1. MoC (F-43m): DFT (PBE) near-Fermi-level density of states (DOS, window half-width ≈ 0.2 eV) 0.610 states/eV per atom, Fermi velocity averaged over the Fermi surface 3.873 10⁵ m/s
2. Sn<sub>8</sub>CdAu(010) surface (C222), 5.9 Å thick film: MACE-MPA-0 (machine-learned potential) E<sub>surf</sub> 0.34 J/m^2
3. WMo3Te8 (P-6m2), neutral W-on-Te antisite (site 3 of 4), 36-atom cell, from the pure elements: DFT (PBE) (remark: doubtful: it includes the strain energy of another functional's geometry) defect formation enthalpy ΔH<sub>f</sub> 4.50 eV
4. ordered Cd<sub>0.4</sub>Zn<sub>0.6</sub>S<sub>0.8</sub>Se<sub>0.2</sub> (R3m): DFT (PBE) bulk modulus B 59 GPa
5. W<sub>3</sub>NbSe<sub>8</sub> (Pmm2): DFT-LDA near-Fermi-level density of states (DOS, window half-width ≈ 0.4 eV) 0.262 states/eV per atom
6. ordered W<sub>0.5</sub>Mo<sub>0.5</sub>ZrSe<sub>4</sub> (Pmm2): rev-vdW-DF2 heat of formation -0.82 eV per atom
7. HfNi3 (R-3m), (0001) surface, 12.7 Å film: r²SCAN+rVV10 near-Fermi-level density of states (DOS, window half-width ≈ 0.2 eV) 0.415 states/eV per atom
8. perovskite CaCsCl<sub>3</sub>: WC calculated band-gap energy 5.21 eV
9. Ni<sub>4</sub>MoV (C2/m): PET-OMat-S (machine-learned potential) (remark: without LO-TO splitting) ω<sub>max</sub>(Γ) 270 cm-1
10. beta-BiI (C2/m), Te substituting for I (site 1 of 2), 1 in 12: DFT-LDA (remark: doubtful: it includes the strain energy of another functional's geometry) substitution energy 1.17 eV
11. Si<sub>2</sub>CGe (R3m): PW91 near-Fermi-level density of states (DOS, window half-width ≈ 0.4 eV) 0.267 states/eV per atom
12. FeGa2S4, sheet: DFT (PBEsol) near-Fermi-level density of states (DOS, window half-width ≈ 0.4 eV) 0.552 states/eV per atom, spin polarisation in the vicinity of the Fermi level -50.67 %, largest atomic spin magnetic moment 3.072 μB
13. Se (P3<sub>1</sub>21), neutral Va<sub>Se</sub> center, 27-atom host supercell: PBE+D3(BJ) mean radial displacement of the defect's first coordination shell (positive outward) -0.119 Å, maximum atomic displacement in the host lattice 0.154 Å
14. ordered MoTe<sub>0.5</sub>S<sub>1.5</sub> (Cm), nanosheet, 1 monolayer: vdW-DF (remark: doubtful) electron affinity (EA) 3.63 eV
15. CoCu2Al (P4mm), Pt substituting for Cu (next to 2 Al, 4 Co and 8 Cu), 1 in 16: r2SCAN meta-GGA near-Fermi-level density of states (DOS, window half-width ≈ 0.4 eV) 0.550 states/eV per atom, spin polarisation in the vicinity of the Fermi level -35.99 %, net μ<sub>spin</sub> per cell 6.999 μB, largest atomic spin magnetic moment 1.059 μB
16. CoReP(010) surface (Pnma), 5.6 Å thick film: PW91 vacuum work function 5.13 eV